Calculated properties

Nb-Mn compound Nb3Mn [Pm-3n], double counting: fixed, bands: pbesol, kelvin: 300 / PBEsol+DMFT at 300 K with a fixed double counting, paramagnetic / DMFT gap in the paramagnetic phase 0.0 eV / mass renormalisation factor within DMFT 2.04 / γ_DMFT per f.u. 22.1 mJ/(mol K²) / largest long-lived local moment of the paramagnet along a single axis from dynamical mean-field theory 1.11 Bohr magnetons / maximum root-mean-square z component of the instantaneous local moment in DMFT 2.54 Bohr magnetons
GeTeS [Cc] / r2SCAN+rVV10 / mean atomic volume 29.2 Å³ per atom